RhO* on Rh(111) was studied in rev-vdW-DF2, where its shortest bond from adsorbate Rh to surface Rh equals 2.44 Å, its shortest bond from adsorbate O to surface Rh equals 1.99 Å and its Rh-O bond length within the adsorbate equals 1.97 Å.